| Compound | Symmetry | Case | Method | Remark | Result |
|---|---|---|---|---|---|
| cubic BaZrO3 | Pm-3m | Ni substituting for Zr, 1 in 8 | DFT (PBE) | - | length of lattice vector a 4.191 angstrom; ⟨d⟩ from the doped site to its 6 NNs 2.005 angstrom; relative change in mean atomic volume -2.620 % |
| HfSiC₂ | R3m | Ga_Si center, +2.25% biaxial strain in the (0001) plane (indexed on the ordered cell), 1 in 7 | DFT (PBE) | doubtful | net spin magnetization integrated over the cell 0.243 Bohr magnetons; maximum site-projected spin moment 0.010 Bohr magnetons |
| Zr2Ir | I4/mcm | - | r2SCAN meta-GGA | - | DOS near EF (about ±0.2 eV) 1.080 states/eV per atom |
| NbTaTiC₃ | Imm2 | neutral Nb_Ti center, relative to the pure elements, supercell of 30 atoms | vdW-DF-cx | doubtful: it includes the strain energy of another functional's geometry | defect formation energy 1.1 eV |